Calculated properties

## (100) InGa₂Sb₃ surface (I-4m2), film 6.6 angstroms in thickness
DFT (LDA) results
remark: doubtful: it includes the strain energy of another functional's geometry
γ_surf: 0.64 J m-2